Computed values

When a C atom (in C4H11NSi; bonded to 3 H and Si; one of 2 alike) of the adsorbed product of the step O-SiMe2(NMe2)* + H → O-SiMe2(NMeCH2)* + H2 (earlier: SiMe2(NMe2)2 binds at O-H and loses NMe2 as HNMe2) on α-cristobalite SiO₂(101) surface with 4.9 single silanol groups per nm² (coverage = 0.61/nm2) is calculated with HSE06 ΔSCF on r2SCAN+rVV10 geometries (remark: its lab check passed, but had no case like this; the product may have lower forms), the binding energy E_b of the carbon 1s level with respect to the vacuum level of the surface without adsorbates (calibrated to one measured line) is 289.97 eV. We ran PBEsol ΔSCF on r2SCAN+rVV10 geometries on a C atom (in C2H5O; bonded to 3 H and C) of reacted Si(OEt)4 (split into C6H15O3Si (on Mo and O) and C2H5O (on Mo)) on Mo(110) with one threefold-site O atom per two top-layer Mo atoms (2×1 periodicity) (coverage = 0.89/nm2) (remark: its lab check passed, but had no case like this; other products may be lower) and found that its C 1s BE (vs. E_F, one-point calibration to experiment) is 284.90 eV. We ran r2SCAN ΔSCF on r2SCAN+rVV10 geometries on a C atom (in C3H9Si; bonded to 3 H and Si; C-Si 1.86 Å; one of 2 alike) of reacted SiMe3Cl (split into C3H9Si (on O) and Cl (on Hf)) on fluorine-terminated m-HfO₂(001) with a bridging F density of 7.6 nm⁻² (coverage = 0.95/nm2) (remark: its lab check passed, but had no case like this; one of several forms of this termination; the surface is metastable, as it has a lower form; other products may be lower) and found that its binding energy E_b of the carbon 1s level with respect to the vacuum level of the surface without adsorbates (calibrated to one measured line) is 289.30 eV. We ran r2SCAN ΔSCF on r2SCAN+rVV10 geometries on a C atom (bonded to 3 H and C) of intact adsorbed acetylacetone (enol) on pristine Ru(0001) (coverage = 0.99/nm2) (remark: its lab check passed, but had no case like this) and found that its C 1s BE (vs. E_F, one-point calibration to experiment) is 284.81 eV. When a C atom (bonded to H, 2 C and Ru; one of 10 alike) of intact adsorbed RuCp2 on bare α-Al2O3(0001) (coverage 0.73 per nm²) is calculated with PBEsol ΔSCF on r2SCAN+rVV10 geometries (remark: its lab check passed, but had no case like this), the binding energy E_b of the carbon 1s level with respect to the vacuum level of the surface without adsorbates (calibrated to one measured line) is 290.44 eV. We ran RPBE ΔSCF on r2SCAN+rVV10 geometries on a C atom (in CH3; bonded to 3 H, and to 2 Ru of the surface) of reacted SiHMe3 (split into C2H6Si (on Ru), H (on Ru) and CH3 (on Ru)) on bare, unpassivated (110) RuAl (coverage = 1.00/nm2) (remark: its lab check passed, but had no case like this; other products may be lower) and found that its C 1s BE (vs. E_F, one-point calibration to experiment) is 283.82 eV. When a C atom (in C2H4O2; bonded to 3 H and C) of reacted acetic acid (inserted into a surface Si-Si bond) on Si(100)-(2×1) with two F atoms per dimer, one at each end (coverage = 0.85/nm2) is calculated with PBEsol ΔSCF on r2SCAN+rVV10 geometries (remark: other products may be lower), the binding energy E_b of the carbon 1s level with respect to the vacuum level of the surface without adsorbates (calibrated to one measured line) is 290.98 eV. When a C atom (in C2H6In; bonded to 3 H and In, and to Ti of the surface) of reacted InMe3 (split into C2H6In (on Si and Ti) and CH3 (on Si)) on clean C54-TiSi₂(001) (coverage = 0.64/nm2) is calculated with r2SCAN ΔSCF on r2SCAN+rVV10 geometries (remark: its lab check passed, but had no case like this; the thin slab distorts; the surface is metastable, as it has a lower form; other products may be lower), the C 1s BE (vs. E_F, one-point calibration to experiment) is 283.94 eV.